WOI3 adsorbed on Si-terminated tetragonal WSi2(112) / rev-vdW-DF2 (remark: the surface itself rearranges; some starts fell apart, so it may be short-lived) / shortest adsorbate-to-substrate W–Si bond distance 2.53 Å / shortest W-W bond length at the adsorbate/surface interface 3.13 Å / shortest adsorbate-to-substrate I–Si bond distance 2.67 Å / shortest adsorbate-to-substrate O–Si bond distance 1.67 Å / shortest adsorbate-to-substrate O–W bond distance 2.20 Å / r_max(W–I), adsorbate-internal bonds 3.00 Å
WOCl4 on an initially clean (010) face of NiSi, orthorhombic Pnma cell, shortest axis b, coverage 0.89 per nm², intact / rev-vdW-DF2 (remark: may include a relaxation of the slab itself; the thin slab distorts; the surface is metastable, as it has a lower form; at best metastable, as a reacted form is lower in r2SCAN+rVV10) / shortest W(adsorbate)-Si(surface) bond length 2.55 Å